Relaxed structures from a DFT study of one impact of a neutral 25 eV Ar atom on Si(111), with one H on each top Si atom, after 7.8 exchanges per nm² of H for Cl; incident along the normal, on a line that passes 1.72 Å from Cl 2.1 Å above the top and 1.72 Å from Si at the top

They can include metastable forms, forms that only their symmetry keeps from distorting, and reference structures, such as a clean host or a free molecule. Many lattices were held, and may come from another functional. Learned potentials proposed many of the starting structures, and made any amorphous part.

A slab after an impact (1 Ar, 9 Cl, 9 H and 72 Si atoms), relaxed in r2SCAN with the first 27 atoms held:
91
Lattice="-5.7655 9.9861 0 -5.7655 -9.9861 0 0 0 27.7" pbc="T T F"
H -5.766 -5.548 2
H -7.687 -2.219 2
H -3.844 -2.219 2
H -9.609 1.11 2
H -5.766 1.11 2
H -1.922 1.11 2
H -7.687 4.438 2
H -3.844 4.438 2
H -5.766 7.767 2
Si -5.766 -5.548 3.496
Si -7.687 -2.219 3.496
Si -3.844 -2.219 3.496
Si -9.609 1.11 3.496
Si -5.766 1.11 3.496
Si -1.922 1.11 3.496
Si -7.687 4.438 3.496
Si -3.844 4.438 3.496
Si -5.766 7.767 3.496
Si -3.844 -6.657 4.28
Si -5.766 -3.329 4.28
Si -1.922 -3.329 4.28
Si -7.687 0 4.28
Si -3.844 0 4.28
Si 0 0 4.28
Si -5.766 3.329 4.28
Si -1.922 3.329 4.28
Si -3.844 6.657 4.28
Si -3.849 -6.663 6.636
Si -9.593 -3.326 6.626
Si -5.771 -3.327 6.634
Si -1.939 -3.327 6.626
Si -7.683 -0.009 6.634
Si -3.85 -0.009 6.635
Si -0.001 -0.003 6.638
Si -5.767 3.306 6.627
Si -1.924 3.324 6.637
Si -5.766 5.54 7.332
Si -5.77 -7.775 7.432
Si -7.685 -4.451 7.429
Si -3.855 -4.448 7.425
Si -9.609 -1.112 7.425
Si -5.767 -1.117 7.445
Si -1.926 -1.113 7.426
Si -7.696 2.204 7.426
Si -3.841 2.205 7.427
Si -5.771 5.529 9.647
Si -5.774 -7.781 9.793
Si -7.675 -4.452 9.786
Si -3.872 -4.454 9.783
Si -9.609 -1.102 9.783
Si -5.77 -1.121 9.811
Si -1.934 -1.104 9.783
Si -7.713 2.185 9.784
Si -3.833 2.187 9.787
Si -5.774 -5.572 10.597
Si -7.703 -2.238 10.589
Si -3.839 -2.241 10.595
Si -9.629 1.095 10.597
Si -5.773 1.104 10.593
Si -1.92 1.093 10.595
Si -7.764 4.381 10.574
Si -3.784 4.384 10.576
Si -5.771 7.821 10.575
Ar -5.776 5.523 12.196
Si -5.774 -5.565 12.965
Si -7.692 -2.225 12.952
Si -3.861 -2.231 12.96
Si -9.622 1.089 12.963
Si -5.775 1.078 12.962
Si -1.934 1.095 12.962
Si -7.827 4.345 13.099
Si -3.724 4.349 13.094
Si -5.774 7.89 13.091
Si -5.78 -3.342 13.718
Si -7.696 -0.025 13.725
Si -3.859 -0.021 13.723
Si -5.779 -9.913 13.811
Si -7.614 -6.725 13.814
Si -3.938 -6.732 13.814
Si -9.555 -3.314 13.852
Si -1.998 -3.317 13.861
Si -5.777 3.23 13.877
Cl -5.784 -3.349 15.78
Cl -7.699 -0.036 15.79
Cl -3.85 -0.032 15.788
Cl -5.776 -9.91 15.87
Cl -7.597 -6.735 15.873
Cl -3.965 -6.746 15.876
Cl -9.507 -3.291 15.911
Cl -2.066 -3.285 15.92
Cl -5.78 3.123 15.938

A slab (9 Cl, 9 H and 72 Si atoms), relaxed in PBEsol with the first 27 atoms held:
90
Lattice="-5.7655 9.9861 0 -5.7655 -9.9861 0 0 0 27.7" pbc="T T F"
H -5.766 -5.548 2
H -7.687 -2.219 2
H -3.844 -2.219 2
H -9.609 1.11 2
H -5.766 1.11 2
H -1.922 1.11 2
H -7.687 4.438 2
H -3.844 4.438 2
H -5.766 7.767 2
Si -5.766 -5.548 3.496
Si -7.687 -2.219 3.496
Si -3.844 -2.219 3.496
Si -9.609 1.11 3.496
Si -5.766 1.11 3.496
Si -1.922 1.11 3.496
Si -7.687 4.438 3.496
Si -3.844 4.438 3.496
Si -5.766 7.767 3.496
Si -3.844 -6.657 4.28
Si -5.766 -3.329 4.28
Si -1.922 -3.329 4.28
Si -7.687 0 4.28
Si -3.844 0 4.28
Si 0 0 4.28
Si -5.766 3.329 4.28
Si -1.922 3.329 4.28
Si -3.844 6.657 4.28
Si -3.844 -6.656 6.629
Si -5.766 -3.327 6.629
Si -1.922 -3.327 6.629
Si -7.687 0.002 6.629
Si -3.844 0.002 6.629
Si 0 0.002 6.629
Si -5.766 3.33 6.629
Si -1.922 3.331 6.629
Si -3.844 6.659 6.629
Si -5.766 -7.768 7.414
Si -7.688 -4.439 7.414
Si -3.844 -4.439 7.414
Si -9.61 -1.11 7.414
Si -5.766 -1.11 7.414
Si -1.922 -1.11 7.414
Si -7.688 2.218 7.414
Si -3.844 2.218 7.414
Si -5.766 5.547 7.414
Si -5.766 -7.765 9.765
Si -7.688 -4.437 9.765
Si -3.844 -4.437 9.765
Si -9.609 -1.108 9.765
Si -5.766 -1.108 9.765
Si -1.922 -1.108 9.765
Si -7.688 2.221 9.764
Si -3.844 2.221 9.764
Si -5.766 5.55 9.764
Si -5.766 -5.549 10.549
Si -7.688 -2.22 10.55
Si -3.844 -2.22 10.549
Si -9.61 1.108 10.549
Si -5.766 1.108 10.55
Si -1.922 1.109 10.549
Si -7.688 4.437 10.55
Si -3.844 4.437 10.55
Si -5.766 7.766 10.549
Si -5.766 -5.547 12.905
Si -7.688 -2.218 12.905
Si -3.844 -2.218 12.905
Si -9.61 1.11 12.905
Si -5.766 1.11 12.905
Si -1.922 1.111 12.905
Si -7.688 4.439 12.905
Si -3.844 4.439 12.905
Si -5.766 7.768 12.905
Si -3.844 -6.659 13.671
Si -5.766 -3.33 13.671
Si -1.923 -3.33 13.671
Si -7.688 -0.002 13.671
Si -3.844 -0.002 13.671
Si -0.001 -0.002 13.67
Si -5.766 3.327 13.671
Si -1.923 3.327 13.671
Si -3.844 6.656 13.671
Cl -3.844 -6.657 15.739
Cl -5.766 -3.328 15.74
Cl -1.922 -3.327 15.74
Cl -7.688 0.001 15.74
Cl -3.844 0.001 15.74
Cl -0.001 0.001 15.739
Cl -5.766 3.33 15.74
Cl -1.922 3.33 15.739
Cl -3.845 6.659 15.739

A slab after an impact (1 Ar, 9 Cl, 9 H and 72 Si atoms), relaxed in PBEsol with the first 27 atoms held:
91
Lattice="-5.7655 9.9861 0 -5.7655 -9.9861 0 0 0 27.7" pbc="T T F"
H -5.766 -5.548 2
H -7.687 -2.219 2
H -3.844 -2.219 2
H -9.609 1.11 2
H -5.766 1.11 2
H -1.922 1.11 2
H -7.687 4.438 2
H -3.844 4.438 2
H -5.766 7.767 2
Si -5.766 -5.548 3.496
Si -7.687 -2.219 3.496
Si -3.844 -2.219 3.496
Si -9.609 1.11 3.496
Si -5.766 1.11 3.496
Si -1.922 1.11 3.496
Si -7.687 4.438 3.496
Si -3.844 4.438 3.496
Si -5.766 7.767 3.496
Si -3.844 -6.657 4.28
Si -5.766 -3.329 4.28
Si -1.922 -3.329 4.28
Si -7.687 0 4.28
Si -3.844 0 4.28
Si 0 0 4.28
Si -5.766 3.329 4.28
Si -1.922 3.329 4.28
Si -3.844 6.657 4.28
Si -3.849 -6.667 6.632
Si -9.595 -3.329 6.624
Si -5.768 -3.333 6.63
Si -1.942 -3.33 6.623
Si -7.687 -0.011 6.631
Si -3.852 -0.01 6.629
Si -0.004 -0.008 6.632
Si -5.77 3.302 6.623
Si -1.926 3.32 6.631
Si -5.769 5.536 7.325
Si -5.772 -7.781 7.424
Si -7.684 -4.453 7.422
Si -3.855 -4.453 7.421
Si -9.611 -1.116 7.422
Si -5.769 -1.122 7.435
Si -1.93 -1.117 7.419
Si -7.698 2.201 7.421
Si -3.845 2.202 7.421
Si -5.774 5.525 9.647
Si -5.773 -7.789 9.781
Si -7.677 -4.463 9.777
Si -3.87 -4.464 9.775
Si -9.614 -1.111 9.777
Si -5.773 -1.126 9.796
Si -1.936 -1.113 9.774
Si -7.711 2.185 9.777
Si -3.833 2.187 9.776
Si -5.773 -5.582 10.584
Si -7.704 -2.246 10.574
Si -3.846 -2.249 10.572
Si -9.625 1.089 10.584
Si -5.772 1.098 10.578
Si -1.922 1.087 10.58
Si -7.759 4.379 10.57
Si -3.79 4.382 10.574
Si -5.775 7.809 10.572
Ar -5.776 5.516 12.191
Si -5.777 -5.569 12.947
Si -7.692 -2.233 12.935
Si -3.862 -2.235 12.932
Si -9.622 1.086 12.947
Si -5.773 1.073 12.942
Si -1.932 1.086 12.942
Si -7.828 4.341 13.08
Si -3.724 4.341 13.083
Si -5.776 7.882 13.07
Si -5.778 -3.348 13.7
Si -7.695 -0.027 13.702
Si -3.856 -0.03 13.701
Si -5.779 -9.918 13.795
Si -7.61 -6.739 13.802
Si -3.944 -6.737 13.804
Si -9.556 -3.321 13.832
Si -2 -3.323 13.834
Si -5.776 3.227 13.855
Cl -5.782 -3.36 15.768
Cl -7.697 -0.043 15.77
Cl -3.85 -0.048 15.769
Cl -5.779 -9.915 15.859
Cl -7.586 -6.766 15.867
Cl -3.974 -6.757 15.868
Cl -9.496 -3.288 15.898
Cl -2.081 -3.291 15.898
Cl -5.778 3.113 15.919

A slab (9 Cl, 9 H and 72 Si atoms), relaxed in RPBE with the first 27 atoms held:
90
Lattice="-5.7655 9.9861 0 -5.7655 -9.9861 0 0 0 27.7" pbc="T T F"
H -5.766 -5.548 2
H -7.687 -2.219 2
H -3.844 -2.219 2
H -9.609 1.11 2
H -5.766 1.11 2
H -1.922 1.11 2
H -7.687 4.438 2
H -3.844 4.438 2
H -5.766 7.767 2
Si -5.766 -5.548 3.496
Si -7.687 -2.219 3.496
Si -3.844 -2.219 3.496
Si -9.609 1.11 3.496
Si -5.766 1.11 3.496
Si -1.922 1.11 3.496
Si -7.687 4.438 3.496
Si -3.844 4.438 3.496
Si -5.766 7.767 3.496
Si -3.844 -6.657 4.28
Si -5.766 -3.329 4.28
Si -1.922 -3.329 4.28
Si -7.687 0 4.28
Si -3.844 0 4.28
Si 0 0 4.28
Si -5.766 3.329 4.28
Si -1.922 3.329 4.28
Si -3.844 6.657 4.28
Si -3.844 -6.658 6.654
Si -5.766 -3.329 6.654
Si -1.922 -3.33 6.654
Si -7.687 0.001 6.654
Si -3.845 0.001 6.654
Si -0.001 -0.002 6.654
Si -5.766 3.329 6.654
Si -1.922 3.328 6.654
Si -3.843 6.656 6.654
Si -5.766 -7.771 7.465
Si -7.688 -4.442 7.467
Si -3.844 -4.442 7.467
Si -9.609 -1.113 7.465
Si -5.766 -1.112 7.467
Si -1.924 -1.113 7.466
Si -7.688 2.216 7.468
Si -3.844 2.217 7.468
Si -5.766 5.545 7.468
Si -5.767 -7.773 9.844
Si -7.689 -4.443 9.845
Si -3.844 -4.443 9.846
Si -9.61 -1.115 9.845
Si -5.767 -1.114 9.846
Si -1.923 -1.115 9.845
Si -7.689 2.215 9.847
Si -3.845 2.215 9.846
Si -5.767 5.543 9.846
Si -5.767 -5.556 10.656
Si -7.689 -2.227 10.657
Si -3.846 -2.227 10.657
Si -9.612 1.101 10.655
Si -5.767 1.102 10.656
Si -1.924 1.102 10.655
Si -7.69 4.431 10.657
Si -3.845 4.431 10.657
Si -5.767 7.76 10.656
Si -5.767 -5.548 13.035
Si -7.688 -2.219 13.036
Si -3.845 -2.219 13.036
Si -9.609 1.11 13.033
Si -5.766 1.11 13.035
Si -1.923 1.11 13.034
Si -7.689 4.439 13.036
Si -3.844 4.439 13.036
Si -5.766 7.767 13.034
Si -3.845 -6.661 13.83
Si -5.767 -3.331 13.831
Si -1.923 -3.331 13.831
Si -7.689 -0.002 13.83
Si -3.845 -0.003 13.83
Si -0.002 -0.003 13.826
Si -5.767 3.326 13.832
Si -1.923 3.326 13.831
Si -3.845 6.655 13.83
Cl -5.769 -3.344 15.916
Cl -7.695 -0.014 15.914
Cl -3.844 -0.015 15.915
Cl -9.615 3.31 15.915
Cl -5.769 3.313 15.918
Cl -1.924 3.311 15.916
Cl -7.69 6.647 15.916
Cl -3.849 6.647 15.915
Cl -5.769 9.972 15.911

A slab after an impact (1 Ar, 9 Cl, 9 H and 72 Si atoms), relaxed in RPBE with the first 27 atoms held:
91
Lattice="-5.7655 9.9861 0 -5.7655 -9.9861 0 0 0 27.7" pbc="T T F"
H -5.766 -5.548 2
H -7.687 -2.219 2
H -3.844 -2.219 2
H -9.609 1.11 2
H -5.766 1.11 2
H -1.922 1.11 2
H -7.687 4.438 2
H -3.844 4.438 2
H -5.766 7.767 2
Si -5.766 -5.548 3.496
Si -7.687 -2.219 3.496
Si -3.844 -2.219 3.496
Si -9.609 1.11 3.496
Si -5.766 1.11 3.496
Si -1.922 1.11 3.496
Si -7.687 4.438 3.496
Si -3.844 4.438 3.496
Si -5.766 7.767 3.496
Si -3.844 -6.657 4.28
Si -5.766 -3.329 4.28
Si -1.922 -3.329 4.28
Si -7.687 0 4.28
Si -3.844 0 4.28
Si 0 0 4.28
Si -5.766 3.329 4.28
Si -1.922 3.329 4.28
Si -3.844 6.657 4.28
Si -5.732 -3.306 6.643
Si -1.962 -3.304 6.643
Si -3.847 -0.05 6.64
Si -3.848 -6.658 6.67
Si -7.689 -0.005 6.672
Si -0.006 -0.004 6.669
Si -5.772 3.324 6.656
Si -1.926 3.325 6.657
Si -3.848 6.656 6.658
Si -7.643 -4.417 7.407
Si -3.851 2.159 7.401
Si -5.819 5.566 7.41
Si -5.775 -7.771 7.483
Si -3.848 -4.451 7.518
Si -9.615 -1.118 7.485
Si -5.775 -1.111 7.522
Si -1.921 -1.11 7.52
Si -7.689 2.214 7.484
Si -3.853 4.431 9.449
Si -3.853 2.116 9.748
Si -7.609 -4.396 9.76
Si -5.859 5.586 9.765
Si -5.78 -7.777 9.873
Si -3.851 -4.466 9.93
Si -9.618 -1.12 9.875
Si -5.784 -1.112 9.938
Si -1.916 -1.109 9.938
Si -7.689 2.207 9.874
Si -5.807 -5.58 10.739
Si -7.726 -2.247 10.736
Si -3.85 -2.235 10.718
Si -9.619 1.1 10.682
Si -5.77 1.129 10.739
Si -1.934 1.132 10.736
Si -7.666 4.404 10.739
Si -5.746 7.739 10.735
Ar -3.841 4.368 12.124
Si -7.742 -2.282 13.145
Si -3.855 -2.237 13.098
Si -9.62 1.099 13.061
Si -5.757 1.157 13.149
Si -1.955 1.152 13.146
Si -5.736 7.705 13.142
Si -5.84 -5.576 13.158
Si -7.64 4.414 13.158
Si -7.695 -0.022 13.844
Si -0.018 -0.023 13.842
Si -3.857 -6.669 13.861
Si -5.779 -3.344 13.901
Si -1.932 -3.343 13.905
Si -3.857 -0.019 13.896
Si -7.61 -6.74 14.327
Si -9.625 -3.238 14.304
Si -5.87 3.255 14.325
Si -3.854 4.431 14.806
Cl -3.855 -6.658 15.942
Cl -7.689 -0.044 15.925
Cl -0.034 -0.049 15.924
Cl -5.799 -3.36 15.991
Cl -3.854 -0.016 15.984
Cl -7.682 6.624 15.995
Cl -9.626 -2.729 16.341
Cl -7.174 -7.025 16.359
Cl -6.298 2.977 16.359
